Computed values

Calculations on the surface reaction H$_{2}$(a) → 2 H(a) on iridium (211) precovered with 2.2 MeCp per square nanometre (cell cross-section 1.82 nm^2) with harmonic transition-state theory on RPBE//rev-vdW-DF2 (remark: it may split as it lands; the barrier may be too high, as the path starts above the reactants' lowest state; the saddle is mainly another motion than the bond's breaking) yield a log10 of the forward rate constant in s⁻¹ (200 °C) of 2.7, a log10 of the forward rate constant in s⁻¹ (300 °C) of 4.3 and a log10 of the forward rate constant in s⁻¹ (400 °C) of 5.4.
Calculations on the reaction RhH(PF3)4* → Rh(PF3)4* + H* on Rh(111) precovered with 5.7 CO per nm² (1.57 nm² cell) with harmonic transition-state theory on optB88-vdW//rev-vdW-DF2 (remark: the same calculation in rev-vdW-DF2 missed its lab check on clean surfaces' barriers; may be too fast, as any rise to the separated fragments isn't counted) yield a log10 of the forward rate constant in s⁻¹ (200 °C) of 10.9, a log10 of the forward rate constant in s⁻¹ (300 °C) of 11.3 and a log10 of the forward rate constant in s⁻¹ (400 °C) of 11.5.